First-principles data

TiMo5RuAg (Pmm2) by r2SCAN meta-GGA => cell volume per atom 15.6 Å^3/atom
rock-salt magnesium selenide by DFT (PBEsol) => mean phonon thermal conductivity κ$_{ph}$ at a temperature of 300 K 11.97 W/mK, average lattice thermal conductivity of the isotopically pure crystal at 300 K 12.32 W/mK